First-principles data

compound  symmetry  system  theory  remark  result
monoclinic copper germanium sulfide  -  under biaxial strain of +1% in the (010) plane  PET-OMat-S (machine-learned potential)  -  strain energy Es 1.552 meV/atom; average in-plane stress (tensile positive) 1.319 GPa
orthorhombic Sc3Se  Cmcm  -  PET-OMAD-S (machine-learned potential)  without LO-TO splitting  top zone-centre optical mode 253 cm⁻¹